{"formula": "PtNiCoSi6", "sg": "Imm2, no. 44", "xc": "WC", "remark": "doubtful: it includes the strain energy of another functional's geometry", "CoNi2Si6–CoPt2Si6 mixing energy (Immm endmembers as reference) [meV per atom]": 12.18}